First-principles data

DFT (r2SCAN) run on Co at the coincidence interface of Ru(0001) with Al-terminated α-Al2O3(0001), lowest-energy site, one solute atom per 0.76 nm², 3:1 surface unit cell match, twist angle 30°, Al2O3 strain -1.6% and -1.6% (remark: an idealized interface, with no sites tried inside the Al2O3) finished: minimum Co-O distance from the solute = 2.41 Å, minimum Co-Al distance from the solute = 2.52 Å, minimum Co-Ru distance from the solute = 2.53 Å, Hirshfeld-projected local moment on the Co impurity atom = 1.73 μ_B, Voronoi volume of the Co solute = 13.1 Å³